1. H loss from C6H6* to give H* and cyclic CCHCHCHCHCH* on Rh(211): harmonic transition-state theory on r2SCAN+rVV10//rev-vdW-DF2 (remark: the same calculation in rev-vdW-DF2 missed its lab check on barriers; the slab's lower magnetic state isn't used) log10(kf/s⁻¹) at 200 °C 6.8, log10(kf/s⁻¹) at 300 °C 7.9, log10(kf/s⁻¹) at 400 °C 8.8, log10 of the reverse rate constant in s⁻¹ at 300 °C, per site at unit coverages 6.7, reactive sticking coefficient at 300 °C (log10) 0.0
2. the reaction SiCl3F* → SiCl3* + F* on Si-terminated NiSi2(111): harmonic transition-state theory on optB88-vdW//rev-vdW-DF2 (remark: the same calculation in rev-vdW-DF2 missed its lab check on barriers; only an estimate, as no saddle converged) log10(kf/s⁻¹) at 200 °C 3.6, log10(kf/s⁻¹) at 300 °C 5.1, log10(kf/s⁻¹) at 400 °C 6.1, log10 of the reverse rate constant in s⁻¹ at 300 °C, per site at unit coverages -2.0, reactive sticking coefficient at 300 °C (log10) -7.0
3. CH3CCHC(CH3)O* + O* → CH3CCHC(CH2)O* + OH* step on the (110) surface of Mo: harmonic transition-state theory on optB88-vdW//rev-vdW-DF2 (remark: the same calculation in rev-vdW-DF2 missed its lab check on barriers) log10(kf/s⁻¹) at 200 °C, per site at unit coverages -1.9, log10(kf/s⁻¹) at 300 °C, per site at unit coverages 0.7, log10(kf/s⁻¹) at 400 °C, per site at unit coverages 2.5, log10 of the reverse rate constant in s⁻¹ at 300 °C, per site at unit coverages 6.5
4. *MoOI3 → *MoOI2 + *I on t-MoSi2(112) (tetragonal phase, Si-terminated): harmonic transition-state theory on optB88-vdW//rev-vdW-DF2 (remark: the same calculation in rev-vdW-DF2 missed its lab check on barriers; the saddle has no imaginary mode on a rigid slab; the barrier may be too low, as DFT didn't follow the whole path) log10(kf/s⁻¹) at 200 °C 8.8, log10(kf/s⁻¹) at 300 °C 9.4, log10(kf/s⁻¹) at 400 °C 9.8, log10 of the reverse rate constant in s⁻¹ at 300 °C, per site at unit coverages 5.4
5. the reaction Ta(CH3)Cl2* → TaCl2* + CH3* on Al-terminated Al3Ta(110): harmonic transition-state theory on rev-vdW-DF2 (remark: this method missed its lab check on barriers) log10(kf/s⁻¹) at 200 °C 7.0, log10(kf/s⁻¹) at 300 °C 8.2, log10(kf/s⁻¹) at 400 °C 9.0, log10 of the reverse rate constant in s⁻¹ at 300 °C, per site at unit coverages 7.9
6. Ni(PF3)4* → Ni(PF3)3* + PF3* on Ni-terminated δ-Ni2Si(100) (b < a < c): harmonic transition-state theory on rev-vdW-DF2 (remark: this method missed its lab check on barriers; the barrier may be too low, as DFT didn't follow the whole path; no saddle, as the path falls straight to the products; a reactant or product has no intact minimum) log10(kf/s⁻¹) at 200 °C 11.7, log10(kf/s⁻¹) at 300 °C 11.6, log10(kf/s⁻¹) at 400 °C 11.5, reactive sticking coefficient at 300 °C (log10) -1.7
7. reaction BOCH(CH2N(CH3)2)(CH3)* → dmap* + B* on Cu(111), dmap: 1-dimethylamino-2-propoxide: harmonic transition-state theory on optB88-vdW//rev-vdW-DF2 (remark: the same calculation in rev-vdW-DF2 missed its lab check on barriers) log10(kf/s⁻¹) at 200 °C -16.5, log10(kf/s⁻¹) at 300 °C -11.4, log10(kf/s⁻¹) at 400 °C -7.8, log10 of the reverse rate constant in s⁻¹ at 300 °C, per site at unit coverages 6.8
8. the reaction CH3NHCH2CH* → CH3NHCH2C* + H* on Ni(111): harmonic transition-state theory on RPBE//rev-vdW-DF2 log10(kf/s⁻¹) at 200 °C 9.5, log10(kf/s⁻¹) at 300 °C 10.2, log10(kf/s⁻¹) at 400 °C 10.7, log10 of the reverse rate constant in s⁻¹ at 300 °C, per site at unit coverages 7.7
9. Ti(N(CH3)2)(NH2)(ad) + H(ad) → Ti(NH2)(ad) + HN(CH3)2(ad) (TiN(100) slab, N/Ti termination): harmonic transition-state theory on r2SCAN+rVV10//rev-vdW-DF2 (remark: the same calculation in rev-vdW-DF2 missed its lab check on barriers; the saddle is only one stage's, and another may be higher; DFT didn't follow the whole path) log10(kf/s⁻¹) at 200 °C, per site at unit coverages -8.9, log10(kf/s⁻¹) at 300 °C, per site at unit coverages -5.0, log10(kf/s⁻¹) at 400 °C, per site at unit coverages -2.3, log10 of the reverse rate constant in s⁻¹ at 300 °C, per site at unit coverages 7.0
10. the reaction CCHC(CHC)CHC* → CCHCCHC* + CHC* on Co(0001): harmonic transition-state theory on RPBE//rev-vdW-DF2 log10(kf/s⁻¹) at 200 °C 1.7, log10(kf/s⁻¹) at 300 °C 3.7, log10(kf/s⁻¹) at 400 °C 5.2, log10 of the reverse rate constant in s⁻¹ at 300 °C, per site at unit coverages 4.1
11. reaction SiCH3* → CH3* + Si* on Si-terminated C49-TiSi2(021) (axes a < c < b): harmonic transition-state theory on rev-vdW-DF2 (remark: this method missed its lab check on barriers) log10(kf/s⁻¹) at 200 °C -3.1, log10(kf/s⁻¹) at 300 °C -0.3, log10(kf/s⁻¹) at 400 °C 1.7, log10 of the reverse rate constant in s⁻¹ at 300 °C, per site at unit coverages 0.1
12. reaction HCN(a) → CH(a) + N(a) on RhSi(011) in the MnP structure with Si termination (axes b < a < c): harmonic transition-state theory on r2SCAN+rVV10//rev-vdW-DF2 (remark: the same calculation in rev-vdW-DF2 missed its lab check on barriers) log10(kf/s⁻¹) at 200 °C -12.8, log10(kf/s⁻¹) at 300 °C -8.3, log10(kf/s⁻¹) at 400 °C -5.2, log10 of the reverse rate constant in s⁻¹ at 300 °C, per site at unit coverages 3.3, reactive sticking coefficient at 300 °C (log10) -15.2
13. *W(CH3)2 → *W(CH2)(CH3) + *H on t-WSi2(112) (tetragonal phase, Si-terminated): harmonic transition-state theory on RPBE//rev-vdW-DF2 (remark: the barrier may be too low, as DFT didn't follow the whole path) log10(kf/s⁻¹) at 200 °C 6.9, log10(kf/s⁻¹) at 300 °C 8.0, log10(kf/s⁻¹) at 400 °C 8.8, log10 of the reverse rate constant in s⁻¹ at 300 °C, per site at unit coverages 4.0
14. reaction AlH2(N(CH3)3)* → AlH2* + N(CH3)3* on Al-terminated θ-CuAl2(001): harmonic transition-state theory on RPBE//rev-vdW-DF2 log10(kf/s⁻¹) at 200 °C 5.6, log10(kf/s⁻¹) at 300 °C 7.0, log10(kf/s⁻¹) at 400 °C 8.0, log10 of the reverse rate constant in s⁻¹ at 300 °C, per site at unit coverages 9.1
15. O* + NH* → N* + OH* on W(110): harmonic transition-state theory on RPBE//rev-vdW-DF2 log10(kf/s⁻¹) at 200 °C, per site at unit coverages -3.5, log10(kf/s⁻¹) at 300 °C, per site at unit coverages -0.6, log10(kf/s⁻¹) at 400 °C, per site at unit coverages 1.4, log10 of the reverse rate constant in s⁻¹ at 300 °C, per site at unit coverages 8.3
16. the reaction Ni(dmap)* + H* → Ni* + Hdmap* on Al/Ni-terminated NiAl(110), Hdmap: 1-dimethylamino-2-propanol, dmap: 1-dimethylamino-2-propoxide: harmonic transition-state theory on optB88-vdW//rev-vdW-DF2 (remark: the same calculation in rev-vdW-DF2 missed its lab check on barriers) log10(kf/s⁻¹) at 200 °C, per site at unit coverages -4.5, log10(kf/s⁻¹) at 300 °C, per site at unit coverages -1.4, log10(kf/s⁻¹) at 400 °C, per site at unit coverages 0.7, log10 of the reverse rate constant in s⁻¹ at 300 °C, per site at unit coverages 9.4